Computed values

Task: estimate the DFT-HSE06 result for BaHfBi2O8 (barium hafnium bismuth oxide) (#12).
Answer: mean atomic volume 16.0 A^3/atom

Task: estimate the DFT-r2SCAN result for Sn5C (tin carbide) (#69).
Answer: mean atomic volume 30.3 A^3/atom